Calculated properties

crystal & symmetry & case & functional & longest distance from As to its first shell of neighbours [Å] & mean transverse strain [%] \\
\hline
Al4As3Ga2N3 & Cm & -2% [010] uniaxial strain & r²SCAN & 2.493 & 0.583 \\